Au$_2$SrP [#119] by SevenNet-0 (machine-learned potential) (remark: without LO-TO splitting) => highest zone-center phonon 284 cm-1
ZnRhSc$_2$ (110) [#123], thickness t = 9.1 Å by DFT (r2SCAN) => work function 3.8 eV
Ba2Bi2O2Te3 [C2/m], (010) surface, 6.5 Å film by DFT (r2SCAN) => mean distance to the nearest neighbour 2.516 Å, distance between the film's outermost nuclei 4.564 Å, shortest distance between two atoms 2.041 Å
ZnGdAsO (100) [#129], thickness t = 7.9 Å by HSEsol => electron affinity 2.5 eV
In$_5$TaTi$_6$ (010) [#65], thickness t = 19.7 Å by vdW-DF2 => work function 4.1 eV
GaCuPdBa (11$\bar{2}$0) [#160], thickness t = 8.7 Å by MACE-MPA-0 (machine-learned potential) => surface energy 0.7 J/m2
ordered Mg$_7$In$_{0.5}$Ga$_{0.5}$ [#123], aluminum replacing gallium, 1 out of 4 by hybrid DFT (HSE06) (remark: doubtful) => density of states within about 0.4 eV of the Fermi level 0.336 states/eV per atom
CrV$_7$ [#139], niobium replacing chromium, 1 out of 4 by DFT (LDA) (remark: doubtful: it includes the strain energy of another functional's geometry) => substitution energy 0.5 eV
ScTi3Co6Ni2 [R3m] by DFT (PBEsol) => volume 12 Å³/atom
Pd$_3$FeTi$_4$ (110) [#123], thickness t = 6.0 Å by DFT (r2SCAN) => density of states within about 0.2 eV of the Fermi level 0.899 states/eV per atom
baddeleyite-type TaNO, ruthenium replacing tantalum, 1 out of 8 by hybrid DFT (HSE06) => calculated gap between filled and empty levels 1.549 eV, net spin moment of the cell 1 μB, largest spin moment on one atom 0.808 μB
AlHg$_2$CuSe$_4$ [#82] by DFT (LDA) => volume 24 Å³/atom
Mn$_2$PbCl$_6$ (11$\bar{2}$0) [#162], thickness t = 9.7 Å by PET-OMat-S (machine-learned potential) => surface energy 0.2 J/m2
NiPtCo$_2$Fe$_2$ (10$\bar{1}$0) [#164], thickness t = 14.0 Å by DFT (r2SCAN) => density of states within about 0.2 eV of the Fermi level 0.488 states/eV per atom, spin polarisation near the Fermi level -46.37 %, largest spin moment on one atom 3.293 μB
Ag$_2$RhSr$_4$ (110) [#12], thickness t = 13.2 Å by DFT (r2SCAN) => density of states within about 0.2 eV of the Fermi level 0.639 states/eV per atom
Ni$_2$SrSi (100) [#59], thickness t = 7.9 Å by SG4 => work function 3.2 eV